Compound; Symmetry; Functional; Remark; Result
C7H6N4O; P-1; MVS; -; computed lowest direct bandgap 2.410 eV
Cr5Ru3; Cmmm; MACE-MPA-0 (machine-learned potential); without LO-TO splitting; top zone-centre optical mode 226 cm^-1